Computed values

According to r2SCAN+rVV10, Al3 Sb3 Si4 in Pc has a calculated direct gap Eg^dir of 1.31 eV.
At the r²SCAN level, Ba2 O6 Po1 Zr1 in Fm-3m shows a density ρ of 6.95 g/cc and a crystal binding energy relative to isolated atoms of 5.65 eV atom⁻¹.
At the derived from DFT (r2SCAN) level, trirutile Li2TiF6 shows a band gap of the r2SCAN starting point for G0W0 of 5.11 eV.
At the r²SCAN level, the (110) surface plane of Co4 Pd4 Zn1 in I4/mmm shows an E_surf of 1.63 J m-2.
At the r2SCAN+rVV10 level, Y2MgSe4 in C2/m shows a modulus of elasticity in shear of 28 GPa and a Young's modulus of elasticity of 71 GPa.
At the r2SCAN+rVV10 level, the (100) surface plane of Fe1 Te2 in C2/m shows an E_surf of 0.41 J m-2.
At the r2SCAN+rVV10 level, O4 Si1 Sn2 in P2 shows a heat of formation of -1.97 eV atom⁻¹.
At the BEEF-vdW against the same mixture relaxed again level, La1 N3 W2 in P4/mmm (compare: mixture) shows a reaction energy for formation from competing phases with the BEEF-vdW functional of 13 meV/atom.
According to r²SCAN, C1 In1 Mn3 in Pm-3m (remark: the magnetic order is undecided) has a maximum on-site magnetic moment of 3.19 Bohr magnetons, a saturation magnetization of 0.00 T, a magnitude of the spin polarisation P at the Fermi energy of 0.00 % and an energy by which FM order is favored over the best competing order of -1 meV per magnetic atom.
At the r²SCAN level, MnFe2S4 in I-4 shows a heat of formation of -0.67 eV atom⁻¹.
At the r2SCAN+rVV10 level, In5 S4 Sc1 in Pnnm shows a density ρ of 4.76 g/cc, an energy relative to the most stable decomposition products of 121 meV/atom, a crystal binding energy relative to isolated atoms of 3.76 eV atom⁻¹ and a total DOS at the Fermi energy of 0.14 per eV per atom.
According to r2SCAN+rVV10, Y2Rh3AuHg2 in P-4m2 has a B0 of 134 GPa.
According to r2SCAN+rVV10, O5 Ru1 V1 in Cc has a heat of formation of -1.77 eV atom⁻¹.
At the r²SCAN level, Ba1 S3 Zn2 in Cc shows a net magnetization of 0.00 Bohr magnetons per atom.
According to r²SCAN, the (10-1) surface plane of As4 Ga7 Ge1 Ni12 in Pm (non-spin-polarized) has an E_surf of 1.52 J m-2.
At the r2SCAN with spin-orbit coupling in second variation level, trirutile Cr2WO6 shows an orbital moment mL of the most magnetic atom calculated with r²SCAN of -0.030 Bohr magnetons.